Simulation summary

We ran DFT-r2SCAN on a random solid solution of Cu2ZnGe0.5Sn0.5S4 (No. 121) and found that its avg. NN spacing (Ge–S) is 2.27 Å and its avg. NN spacing (Sn–S) is 2.43 Å.
When a random alloy of Ca2Ge0.125Si0.875O4 (Pnma) is calculated with DFT-r2SCAN, the avg. NN spacing (Ge–O) is 1.76 Å and the avg. NN spacing (Si–O) is 1.64 Å.
We ran DFT-r2SCAN on a random solid solution of V0.75Ti0.25B2 (No. 191) and found that its avg. NN spacing (V–B) is 2.31 Å and its avg. NN spacing (Ti–B) is 2.32 Å.
We ran DFT-r2SCAN on a random solid solution of Ni0.733Ru0.267Al (No. 221) and found that its avg. NN spacing (Ni–Al) is 2.50 Å and its avg. NN spacing (Ru–Al) is 2.53 Å.